Simulation summary

compound; symmetry; system; method; remark; result
CaF2(111); -; reaction Ca(NMe2)* + F* + HNMe2(g) → Ca(NMe2)2* + HF(g) at a top Ca atom (originally bonded to 7 F), 1.52 nm² cell; HSE06-D3(BJ)//r2SCAN+rVV10; "not checked against measurements; a state may be metastable"; ligand uptake energy (negative = exothermic) 2.06 eV
perovskite BaTiO3:Zn,Nb (1 Zn_Ti + 2 Nb_Ti per 8 f.u.); -; most stable configuration found, fully relaxed cell, monoclinic Cm, pseudocubic a ≤ b ≤ c, monodomain, constant strain, T = 0 K; GGA-PBEsol; "the same calculation in r2SCAN+rVV10 missed its lab check; the cell is polar, so this may be a frozen ferroelectric's response"; "minimum principal static relative permittivity 42.1; middle principal value of the diagonalised static permittivity tensor 61.2; largest principal static dielectric constant 117"
reactant complex of the gas-phase abstraction Ru(CH3)Cp(CO)2 + Cl → Ru(CH2)Cp(CO)2 + HCl; -; multiplicity = 2; ωB97M-V//ωB97X-D3(BJ); not checked against measurements; H − H(separated reactants) at 298 K -76.9 kJ/mol
aqueous Si–Si bond cleavage in Si(SiH3)3-SiH3 (a cluster model of silicon) by H2O with the assistance of H3PO4; -; with 3 extra explicit water molecules and 1 M etchant, via an associative route; ωB97M-V/SMD//B3LYP-D4; this method missed its lab check; "gas-phase electronic energy term in the Gibbs free energy barrier ΔG‡ at 25 °C 132.0 kJ/mol; continuum solvation correction ΔΔG_solv to the free-energy barrier at 25 °C -7.8 kJ/mol; contribution of the zero-point energy change to the free energy of activation at 25 °C -6.1 kJ/mol; ΔH_therm contribution to ΔG‡(25 °C) -0.5 kJ/mol; −TΔ‡S (25 °C) 55.9 kJ/mol"
rock-salt TaC; Fm-3m; interstitial He, in the lowest form on its migration path; RPBE; not checked against measurements; Ω_rel 6.2 Å^3
amorphous In-Ga-Zn-O (In:Ga:Zn = 5:1:6); -; Zn atom (bonded to 4 O at 1.91 to 2.15 Å), defect-free quenched configuration #6; r2SCAN meta-GGA; "such values missed their lab check; a learned potential made the glass"; "C_Q (e²qQ/h) of ⁶⁷Zn 26.8 MHz; asymmetry parameter of the nuclear quadrupole interaction 0.28"
polar orthorhombic (Pca21) ZrO2 with Ba on 3.12% of the cation sites and Mo on 3.12% of the cation sites; -; stress-free, Zr30BaMoO64 SQS supercell, one configuration; DFT-LDA; "not checked against measurements; uncertain, as one strain is very soft"; "bulk modulus (Voigt–Reuss–Hill average) 201 GPa; VRH shear modulus 99 GPa"
initially unpassivated GaAs(110) with oxygen adsorbed to an areal density of 0.7 atoms/nm²; -; reaction O(g) → O(surface), A = 1.35 nm² per surface cell; HSE06//r2SCAN+rVV10; "r2SCAN+rVV10 missed its lab check on metals; a rebuilt layer, which a real surface needn't reach"; average reaction energy from zero to this coverage -4.21 eV
Cu solute diffusion along the fcc-Rh Σ7 (321)/[-111] symmetric tilt GB; -; -; RPBE; "the same calculation in r2SCAN missed its lab check; may depend on the cell's width"; activation energy for migration of the Cu interstitial or interstitialcy along [1-45] 1.73 eV
aqueous cleavage of the Sn-O bond of Sn(OH)3-OIn(OH)2(H2O) (a cluster model of an oxide of In, Ga, Zn or Sn, such as IGZO or ITO) by HF with H3O⁺; -; explicit solvation by 3 extra waters, 1 molar etchant in preassociated form, bond from metal to entering group formed first; r2SCAN-D4/SMD//B3LYP-D4; "this method missed its lab check; in ωB97M-V/SMD it lies below a neighboring minimum, so is no barrier from that side; includes the metal's uptake of water; the metal may hold too few waters; forms with a further bridge, which can be much lower, were left out"; G_rel of the 2nd TS (2 H transfers, T = 25 °C, zero at isolated reactants) -147.3 kJ/mol
CHOH adsorbed on Mo(110) precovered with 2.3 (EtCp) per nm²; -; 1.75 nm² cell; RPBE//rev-vdW-DF2; the same calculation in rev-vdW-DF2 missed its lab check on clean surfaces; formation energy relative to CH4(g), H2O(g) and H2(g) 2.36 eV
reaction cyclo[CH2CH2CH2CH2CHCH]* → cyclo[CH2CH2CH2CHCHCH]* + H* on Si-terminated hexagonal MoSi2(10-11); -; -; r2SCAN+rVV10//rev-vdW-DF2; not checked against measurements; energy of reaction with all species adsorbed separately 0.59 eV